DFT results

We ran rev-vdW-DF2 on SnVS2Se2 (space group P3m1) and found that its formation energy is -0.55 eV/atom.

When Bi3Sb5 (space group R3m) is calculated with r2SCAN+D4 (remark: doubtful: it includes the strain energy of another functional's geometry), the formation energy is 0.00 eV/atom.

We ran DFT-LDA on ZnSnAs2 (space group R3m) and found that its formation energy is -0.06 eV/atom. In experiments on ZnSnAs2 (I-42d), the formation enthalpy is -58.6 kJ/mol.

We ran DFT (PBE) on MoTi3Si4 (space group Pm) (remark: doubtful: it includes the strain energy of another functional's geometry) and found that its formation energy is -0.64 eV/atom.

We ran DFT (PBE) on InBP2 (space group R3m) and found that its formation energy is 0.14 eV/atom.

We ran PBE+U on Gd3CuGeS7 (space group P63) and found that its formation energy is -1.72 eV/atom.

When ScAgSTe (space group Pmm2) is calculated with PET-OMAD-S (machine-learned potential), the formation energy is -0.94 eV/atom.

We ran PET-OMat-S (machine-learned potential) on NbTi2Hf2N5 (space group I4mm) and found that its formation energy is -1.62 eV/atom.

When ordered Sc0.8Al0.2N (space group R-3m) is calculated with DFT (PBE), the formation energy is -1.73 eV/atom.

When MoTi3Si3Ge (space group Pm) is calculated with DFT (PBE), the formation energy is -0.57 eV/atom.

When ZrAu2 (space group I4/mmm) is calculated with DFT (PBE), the formation energy is -0.61 eV/atom.

We ran MACE-MPA-0 (machine-learned potential) on AlY2ScO6 (space group Cm) and found that its formation energy is -3.41 eV/atom.

When GaAuSeTe (space group P-6m2) is calculated with DFT-LDA (remark: doubtful: it includes the strain energy of another functional's geometry), the formation energy is 0.01 eV/atom.

We ran PET-OMat-S (machine-learned potential) on ordered Si1.5Ge0.5C (space group I-4m2) and found that its formation energy is 0.16 eV/atom.

When WZrN2 (space group P-6m2) is calculated with DFT (PBEsol), the formation energy is -0.93 eV/atom.

We ran AM05 on ordered CdS0.75Te0.25 (space group P3m1) (remark: doubtful: it includes the strain energy of another functional's geometry) and found that its formation energy is -0.52 eV/atom.

When SnSi7 (space group R3) is calculated with PET-MAD-S 1.6 (machine-learned potential), the formation energy is 0.25 eV/atom.

We ran DFT (PBEsol) on Cr2Hg4As3I3 (space group Pm) and found that its formation energy is 0.03 eV/atom.

When ordered Sc0.5Al0.5N (space group Pna2_1) is calculated with DFT (PBE), the formation energy is -1.52 eV/atom.

We ran PET-MAD-S 1.6 (machine-learned potential) on 2H-tungsten disulfide (space group P6_3/mmc) (remark: doubtful: it includes the strain energy of another functional's geometry) and found that its formation energy is -0.94 eV/atom. When it is measured, the formation enthalpy is -259.4 kJ/mol (C7, 298.15 K).

We ran DFT (PBE) on SiC (space group Imm2) and found that its formation energy is 0.33 eV/atom. In the lab, SiC (β, cubic, F-43m) shows a formation enthalpy of -65.3 kJ/mol (298 K).

When Co3GeSi2 (space group Cmmm) is calculated with PET-OMat-S (machine-learned potential), the formation energy is -0.26 eV/atom.

When GaIn5PAs5 (space group P3m1) is calculated with BLYP (remark: doubtful: it includes the strain energy of another functional's geometry), the formation energy is -0.25 eV/atom.

We ran PET-OMat-S+D3(BJ) (machine-learned potential) on ordered HgSe0.5Te0.5 (space group P3m1) and found that its formation energy is -0.11 eV/atom.

We ran PET-OMat-S (machine-learned potential) on ordered Ta0.5Nb0.5Ni3 (space group P4/mmm) and found that its formation energy is -0.17 eV/atom.

When TaNb2VO8 (space group P2/m) is calculated with BLYP (remark: doubtful: it includes the strain energy of another functional's geometry), the formation energy is -2.74 eV/atom.

When ordered Zr0.6Ti0.4N (space group C2/m) is calculated with r2SCAN+rVV10 (remark: doubtful: it includes the strain energy of another functional's geometry), the formation energy is -2.01 eV/atom.

We ran DFT (PBE) on CsBMo2O8 (space group P-3m1) (remark: doubtful: it includes the strain energy of another functional's geometry) and found that its formation energy is -1.81 eV/atom.

We ran LAK on TaNbP2 (space group Pmm2) (Pmm2 order with 12% unlike pairs) (remark: doubtful: it includes the strain energy of another functional's geometry) and found that its formation energy is -0.99 eV/atom.

When TaLi3Se2Te2 (space group Cc) is calculated with DFT (PBEsol), the formation energy is -0.78 eV/atom.

We ran DFT (PBEsol) on lutetium tantalate (LuTaO4) (space group P-4m2) and found that its formation energy is -3.19 eV/atom.

We ran r2SCAN+D3(BJ) on In5P2AsN2 (space group Cm) (remark: doubtful: it includes the strain energy of another functional's geometry) and found that its formation energy is -0.16 eV/atom.